First-principles data

r²SCAN predicts that YMnAlS4 (space group Imma) has an Al–S nearest-neighbor distance of 2.29 Å, a Mn–S nearest-neighbor distance of 2.61 Å and an Y–S nearest-neighbor distance of 2.70 Å.
r²SCAN+U+rVV10 predicts that RbK2MnCl6 (space group P21/c) has a width of the fully spin-polarized energy window below the VBM of 0.52 eV and an onset of opposite-spin states above the bottom of the conduction band of 2.65 eV.
r²SCAN predicts that Sc4GePTe2 (space group P2/m) has an absorption cross section per particle volume (C_abs/V) for a small sphere immersed in water, 400 to 700 nm of 13 μm²/μm³ and an absorption cross section per particle volume (C_abs/V) for a small sphere immersed in water, 700 to 1350 nm of 4.9 μm²/μm³.
r²SCAN+rVV10 predicts that PtTeSe (space group P3m1) has a ⟨V_Bader⟩(Pt) of 19.7 Å3, a ⟨V_Bader⟩(Te) of 25.4 Å3 and a ⟨V_Bader⟩(Se) of 22.8 Å3.
r²SCAN+rVV10 predicts that YSbSe3 (space group P21/m) has a linear pressure coefficient of Eg of -41.5 meV/GPa, a theoretical ∂Eg/∂(ln V) of 1.18 eV, a theoretical slope of the minimum direct gap vs. ln(V/V0) of 2.02 eV and a B of 28.5 GPa.
r²SCAN+U gives the lead actinium nickel oxide PbAc2NiO6 (space group C2/m) a net magnetization of 0.00 μB per atom.
r²SCAN gives Ca4Ni3(CN)2C (space group C2/m) an elastic constant C46 of -1.2 GPa.
r²SCAN predicts that Y8PdAu2 intermetallic (space group C2/m) has an Y–Au nearest-neighbor distance of 2.86 Å and an Y–Pd nearest-neighbor distance of 2.96 Å.